Computed values

Q: What does RPBE ΔSCF on r²SCAN+rVV10 geometries give for an F atom (bonded to 3 Mo of the surface) of the adsorbed product of the step WF6 → WF5* + F* on bare Mo(110) (coverage 0.89 per nm²) (remark: its lab check passed, but had no case like this; the product may have lower forms)?
A: The F 1s core-level binding energy relative to EF (calibrated against one experimental peak) is 684.61 eV.